(101) tetragonal CdBeSi2As4 surface in I-4, terminated by As over Be, from the bulk band edges
functional: HSE06
electron affinity χ: 3.5 eV